First-principles data

Crystal	Space group	Case	Theory	Density of states within about 0.4 eV of the Fermi level [states/eV per atom]
TaCo<sub>3</sub>	I4/mmm, #139	Co-site Ir (Ir<sub>Co</sub>) (site 3 of 3), 1-in-24 replacement	hybrid DFT (HSE06)	0.452
Zr2InN	P63/mmc	-	HSEsol	0.323